Calculated properties

Calculations on the Σ7(321)[-111] symmetric tilt GB of CsCl-type RuAl with P replacing Ru (areal solute density 1.0 atoms/nm²) with RPBE (remark: not checked against measurements) yield a segregation energy from the same sort of site in bulk RuAl (negative if bound) (most stable site) of -1.22 eV.